Calculated properties

HSE06 run on BN (F-43m), interstitial Si, charge +2 (remark: from a small supercell, whose images affect the defect strongly) finished: nearest-neighbor Si–N distance = 1.67 Å, spring constant for stretching between silicon and the closest nitrogen atom = 25.9 eV/Å², distance from Si to each of its 2nd to 3rd closest N neighbors = 1.68 Å, Si–N stretching force constant for the 2nd to 3rd nearest N atoms = 24.5 eV/Å², 4th shortest Si–N interatomic distance = 1.71 Å, bond-stretching force constant k between Si and its 4th closest N atom = 20.2 eV/Å²